Calculated properties

When the ligand transfer F* + Zn(C2H5)2 → C2H5* + ZnF(C2H5), which hands C2H5 to a top Al atom (originally bonded to 5 F) on α-AlF3(01-12), five-coordinated site (1.92 nm² cell) is calculated with ωB97M-V//r²SCAN+rVV10 (remark: not checked against measurements; the product has a lower form), the reaction energy at infinite separation of both reactants and products is 1.69 eV and the reaction energy of the product desorption step is 2.41 eV.
When a Zr atom (bonded to 6 O at 1.98 to 2.41 Å; 7.3 Å from the defect's centre; 1.5 Å into the orthorhombic Hf0.5Zr0.5O2 from the interface) at an O vacancy with added H (charge +3; 1.4 Å into the amorphous SiO2 from the interface) in a stack of (100)-oriented orthorhombic Hf0.5Zr0.5O2 on amorphous SiO2 is calculated with HSE06 (remark: one small model of the interface; the alloy is an ordered stand-in; includes a wider rearrangement of the stack; atoms move off their sites; the passivant doesn't stay bonded at the defect), the ground-state intrinsic atomic orbital (IAO) charge on the zirconium atom is 1.65 e.
When Zn on Al's site next to Zn on Al's site in α-Al2O3 (R-3c) (charge -1, spin 1/2, about C1 symmetry, nucleus: O with 2 Al at 1.86 to 1.96 Å and 2 Zn at 1.96 to 2.08 Å, with the most spin) is calculated with r²SCAN on HSE06 geometries (remark: HSE06, which gave the structure, may spread the hole too far), the ¹⁷O NQCC is -7.82 MHz and the net unpaired spin inside the atomic Voronoi polyhedron is 0.359 electrons.
When Rh in place of one Ti atom 3.8 Å below the Si/Ti-terminated Ti5Si3(0001) surface is calculated with r²SCAN+rVV10 on rescaled rev-vdW-DF2 geometries (remark: the same calculation in rev-vdW-DF2 missed its lab check on pure metals; the slab may have a lower magnetic state), the formation energy of substitutional Rh on the Ti site (referenced to the elemental solids) is -0.19 eV.
We ran r2SCAN on V_Si near the SiO2/Si0.75Ge0.25(110) interface (Si0.75Ge0.25 pseudomorphic to Si) (4.7 Å into the Si0.75Ge0.25 from interface 1, at a site bonded to 1 Ge + 3 Si, Fermi level at the VBM of Si0.75Ge0.25, against Si) (remark: one site in one model; not checked against measurements) and found that its formation energy of the defect with charge q = 0 is 3.38 eV, its formation energy of the defect with charge q = -1 is 3.77 eV and its formation energy of the defect with charge q = -2 is 4.41 eV.
We ran HSE06 on an Al–H defect pair (Al_{Zr}–H_{i}) in ordered Hf0.5Zr0.5O2 (Pc) (net spin 1 μB at charge -1 and 0 μB at charge -2, in a metastable form at charge -2) (remark: one charge is never the lowest (negative U); such values missed their lab check) and found that its Franck–Condon energy EFC in final charge state -1, from the ground-state geometry of initial charge state -2 is 0.93 eV, its Huang–Rhys factor on the q = -1 potential energy surface, starting from the q = -2 structure is 27, its 1D effective phonon energy ħΩ, charge -1, -1/-2 CCD is 27 meV and its 1D effective phonon energy ħΩ, charge -2, -1/-2 CCD is 30 meV.
We ran HISS on an Al vacancy near the interface of Al0.5Ga0.5N strained in-plane to the GaN(0001) lattice (1.6 Å into the Al0.5Ga0.5N from interface 1, the Ga face, (0001), of GaN against Al0.5Ga0.5N, at a site bonded to 4 N) (remark: one site in one model; the defect moves or rebonds away from this site; the same calculation in HSE06 missed its lab check) and found that its Hubbard U of the defect level, U_eff, with q = +3 as the middle charge state is 0.95 eV.
We ran LAK with a full core hole on r²SCAN geometries on an O atom (neighbours Ga at 1.89 Å (which has 4 O), Zn at 1.99 Å (4 O), Zn at 2.00 Å (4 O), Zn at 2.11 Å (4 O)) in amorphous GaZnO_x (Ga/Zn = 1/2) (defect-free, quenched sample 6, 1 eV broadening, energy scale calibrated to ZnO's measured peak) (remark: such values missed their lab check; a learned potential made the glass) and found that its E_onset (O K-edge, σ = 0.25 Mb) is 532.46 eV, its centre of gravity of the oxygen K-edge X-ray absorption spectrum over 528–548 eV is 538.52 eV, its energy of the 1st of 2 peaks in the oxygen K-edge X-ray absorption spectrum is 536.1 eV and its O K-edge XAS peak position (peak 2 of 2) is 545.9 eV.
We ran r2SCAN on a B–vacancy defect pair (B_{Si}–v_{C}) in 3C-CSi (F-43m) (3C polytype, charge +1, C3v symmetry, local vibrational mode: the only one, mostly of atoms other than the defect's B, 2-fold degenerate, in a phonon gap) and found that its largest single-atom fractional contribution to the mode kinetic energy among the 3 C neighbors 1.64 Å away from the B of the defect is 0.19, its 2nd highest kinetic energy distribution (KED) fraction among the 3 carbon atoms 1.64 Å from the defect's boron is 0.18, its squared amplitude of the normalised mass-weighted eigenvector on a C atom 1.64 Å from the defect B, 3rd largest of 3 such values is 0.14, its mode kinetic energy fraction on the larger contributor of 2 nearby C atoms is 0.06, its mode kinetic energy fraction on the smaller contributor of 2 nearby C atoms is 0.05 and its kinetic energy distribution (KED) fraction for the B atom in the defect is 0.05.
We ran HSE06 (partly with r²SCAN force constants) + T-matrix on Mo substituting for B in zinc-blende BP (charge +1, 2 unpaired electrons) (remark: not checked against measurements; leaves out scattering by the defect's spin or reorientation; from a small supercell, whose images affect the defect strongly) and found that its ν_res, lowest resonant scattering frequency of phonons, sharp or broad, from phase shifts is 3.0 THz.
When B2H6 adsorption on Si(100)-2×1 with a single F on each atom of every dimer (coverage 0.85 per nm², intact) is calculated with RPBE-D3//r²SCAN+rVV10 (remark: not checked against measurements), the E_ads (negative for stable adsorption) is -0.18 eV.
We ran r²SCAN+rVV10 on polar orthorhombic (Pca21) HfO2 with Mg on 6.25% of the cation sites and compensating vacancies on 3.12% of the O sites ((111) film at -2% biaxial strain, one quasi-random Hf30Mg2O62 cell) and found that its average effective coordination number of Mg is 5.4, its mean bond length at Mg sites is 2.071 Å, its average effective coordination number of Hf is 6.6, its mean bond length at Hf sites is 2.112 Å, its average effective coordination number of O is 3.4 and its mean bond length at O sites is 2.109 Å.
We ran LC-ωPBE-D3(BJ)/SMD//B3LYP-D4 on the aqueous cleavage of the In-As bond of In(OH)2(H2O)-AsH2 (a cluster model of InAs) by OH⁻ (4 further explicit waters, etchant at 1 mol/L, hydrolysis) (remark: this method missed its lab check; the change with temperature is unreliable; the metal has fewer neighbors than in many solids, so may react far more easily than its film; the metal may hold too few waters; ωB97M-V's barriers on metals are below measured ones) and found that its log10(k_Eyring/s⁻¹) per bond at 80 °C with 1 mol/L etchant is -2.8.
We ran PBEsol on Mn solute occupying a host-atom site in the Σ5 (310)/[001] symmetric tilt GB of fcc Cu (one Mn atom per 0.20 nm² of boundary, pulled along its normal at 0 K with the lateral lattice held, 40-site bicrystal 3.6 Å across at its narrowest with boundaries 12 Å apart, strain counted from the clean bicrystal's length, tension positive) and found that its σn at ε = 0% is -0.2 GPa, its σn at ε = 3% is 5.2 GPa, its σn at ε = 6% is 9.5 GPa, its σn at ε = 9% is 13.2 GPa, its σn at ε = 12% is 16.4 GPa and its σn at ε = 15% is 18.8 GPa.
We ran scalar-relativistic CCSD(T) on an isolated neutral Hf–Tl atom pair (lowest electronic state found, relative to the separate atoms) (remark: not checked against measurements; lacks spin-orbit coupling, which matters here; less sure, as one determinant describes the pair poorly) and found that its interaction energy at a separation of 1.6 Å is 27.66 eV.
We ran rev-vdW-DF2//r²SCAN+rVV10 on the ligand transfer F* + GaCl3 → Cl* + GaFCl2, which hands Cl to a top In atom (originally bonded to 6 F) on (01-12) InF3 surface (1.17 nm² cell) (remark: not checked against measurements) and found that its adsorption energy of the reactant in the initial state, negative when bound is -1.47 eV, its reaction energy at infinite separation of both reactants and products is -0.01 eV, its energy of reaction from the isolated reactants to the adsorbed products, without desorption is -0.81 eV and its reaction energy of the product desorption step is 0.81 eV.
When an ordered monolayer of the carboxylic acid C19H38O2 (R-COOH → RCOO* + ½ H2, R = octadecyl) on bare Nb(110) (4.34 molecules per nm², 1 per cell) is calculated with rev-vdW-DF2 (remark: this kind of calculation missed its lab check; such tilts were far too large; a carboxylate has bent over, and binds through its carbon too), the chain tilt angle from the surface normal is 37 degrees.
When aqueous [Ce(C6H4O2)2(H2O)4]⁻ (distorted dodecahedral, doublet, ligand bound by 4 phenolic O; ligand, in any protonation state: catecholate) is calculated with ωB97M-V/SMD//B3LYP-D4 with no outer waters, the IAO partial charge of Ce is 1.33 e, the mean intrinsic atomic orbital charge per catecholate ligand is -1.29 e, the ⟨q_IAO⟩ of the H₂O ligands is 0.07 e, the IAO charge on the most positive H is 0.421 e and the integrated spin density on Ce is 1.01.
We ran RPBE//rev-vdW-DF2 on the reaction NiCl2* → NiCl* + Cl* on Ni/Si-terminated NiSi(111) precovered with 2.6 H per nm² (1.16 nm² cell) (remark: the layer rearranges into a higher form than its reference, and a lower one may exist) and found that its ETS − E(separately adsorbed products) is 0.81 eV, its apparent activation energy relative to the gas-phase reactant is -2.22 eV and its transition-state destabilisation relative to the clean surface, both energies referenced to the gas (positive = less stable) is 0.54 eV.
When the polar Pca2₁ phase of Hf0.5Zr0.5O2 with 6.25 cat.% Lu and compensating vacancies on 1.56% of O sites ((001) film at +2% biaxial strain, one quasi-random Hf15Zr15Lu2O63 cell, lowest unconstrained path found for polarization reversal in 32 formula units) is calculated with LDA (remark: not checked against measurements; the path passes a structure below both polar states), the polarisation switching barrier is 17.1 meV per formula unit.
When Cr on Al's site in wurtzite AlN (P63mc) (charge 0, spin 3/2, about Cs symmetry) is calculated with PBEsol on HSE06 geometries, the sum of Al atomic spin populations is 0.15 electrons, the sum of Cr atomic spin populations is 2.65 electrons and the sum of N atomic spin populations is 0.20 electrons.
When a surface O atom (bonded to 2 H and 2 La; donating an H bond to F, donating an H bond to O; 0.1 Å above the adsorbate-free surface's top heavy atom) beside reacted HF (split into F (on La) and H (on O)) on hydroxylated hexagonal La2O3(0001), with 10.0 OH per nm² (coverage 0.83 per nm²) is calculated with r²SCAN on r²SCAN+rVV10 geometries (remark: one of several forms of this termination; the surface is metastable, as it has a lower form; other products may be lower; a little less sure, as it converged slowly), the Q_Bader of O (final state, incl. core-hole charge) is -0.87 e.
We ran LAK on r²SCAN geometries on an O atom (bonded to 1 Ga and 3 Zn; 2.76 Å from the defect) at an O vacancy holding two H (charge 0; as two H on metals; the missing O was bonded to 1 Ga and 3 Zn; nearest metals Ga at 1.6 Å, Zn at 2.1 Å, Zn at 2.2 Å, Zn at 2.7 Å and Zn at 3.4 Å) in amorphous multicomponent oxide with In, Ga and Zn cations in a mole ratio of 1:3:6 (remark: such values missed their lab check; a learned potential made the glass) and found that its nuclear quadrupole coupling constant C_Q of ¹⁷O is 2.53 MHz.
We ran HSE06 on a Ti–N defect pair (Ti_{Hf}–N_{i}) in monoclinic HfO2 (net spin 1 μB at charge +2 and 0 μB at charge +1) (remark: a lower electronic state was found; other motions may carry the capture; such barriers missed their lab check, and real ones can be far lower) and found that its Marcus-theory energy barrier to electron capture, initial charge +2 is 0.38 eV.
When the reaction CoCl2* → CoCl* + Cl* on Al/Co-terminated CoAl(110) precovered with 3.3 CH3CH(CH2)CH3 per nm² (0.91 nm² cell) is calculated with r²SCAN+rVV10//rev-vdW-DF2 (remark: this method puts whole depositions too far uphill; the energy of spin polarization is rev-vdW-DF2's; the slab's lower magnetic state isn't used; may be off by tenths of an eV, from the treatment of spin), the ΔE_rxn (species adsorbed separately) is -1.04 eV.
We ran r²SCAN+rVV10//rev-vdW-DF2 on H loss from adsorbed SiH3N(CH3)2 to give SiH2N(CH3)2* and H* on the Co/Si termination of CoSi(100) after preadsorption of 3.4 CO/nm² (1.17 nm² cell) (remark: the same calculation in rev-vdW-DF2 missed its lab check on clean surfaces' barriers; the slab's lower magnetic state isn't used; the clean surface's value is doubtful) and found that its transition-state destabilisation relative to the clean surface, both energies referenced to the gas (positive = less stable) is -0.16 eV.
We ran HSE06 on near-interface oxygen vacancy in a-La2O3/a-SiO2 (0.8 Å into the amorphous La2O3 from interface 2, at a site bonded to 3 La + 1 Si, Fermi level at the VBM of amorphous La2O3, against O2 molecules) (remark: one site in one model; not checked against measurements) and found that its formation energy of the defect with charge q = 0 is 5.69 eV.
We ran r2SCAN on N on Si's site with added H near the interface of pseudomorphic Si0.75Ge0.25 on Si(001) (0.3 Å into the Si from interface 1) (remark: one site in one model; not checked against measurements) and found that its reaction energy ΔE of passivation by atom exchange with H2 molecules, for a Fermi level in the middle of the Si0.75Ge0.25 band gap (ΔE < 0 if exothermic) is -0.62 eV.
When an In atom (with a share of the trapped electrons; neighbours O at 2.06, 2.14, 2.15 and 2.45 Å; nearest metal In at 2.85 Å; 2.05 Å from the defect) at an O vacancy (charge 0; the missing O was bonded to 3 In and 1 Zn; nearest metals In at 2.1 Å, In at 2.1 Å, Zn at 2.6 Å, In at 2.9 Å and Zn at 3.7 Å) in amorphous In-Ga-Zn oxide (In:Ga:Zn = 10:1:1) is calculated with HSE06 on r²SCAN geometries (remark: such values missed their lab check, which had only other elements; a learned potential made the glass; the sign means little, as η is near 1), the ¹¹⁵In nuclear quadrupole coupling constant (C_Q) is 176 MHz and the EFG asymmetry parameter η is 0.89.
When gaseous Hf(N(CH3)2)3(OOH) is calculated with ωB97X-D3(BJ), the total dipole moment is 1.88 D.
When a regular Ge-O bond near the HfO2/Ge(001) interface (0.0 Å into the Ge from interface 1, the upper (001) face of Ge against HfO2, total charge 0, reaction: Ge-O + H2 → Ge-H + H-O) is calculated with HISS (remark: one path at one site in one model; the bonds that change differ from those named; an end point may not be fully relaxed; the path dips below its start; not checked against measurements), the formation energy of the initial state from the neutral site and gas-phase H2 is 0.13 eV.
We ran HSE06 on F on O's site next to Hf on Zr's site in monoclinic ZrO2 (P21/c) (charge 0, spin 1/2, on the O site with 3 Zr at a mean 2.09 Å, about C1 symmetry, nucleus: Zr with 6 O at 2.12 to 2.26 Å and 1 F at 2.23 Å, with the most spin) (remark: hardly checked against measurements for such a metal; the orbital term is left out, and may be large; the isotropic part lacks core polarization) and found that its b(⁹¹Zr) (axial hf coupling, A∥ = a + 2b) is -12.9 MHz.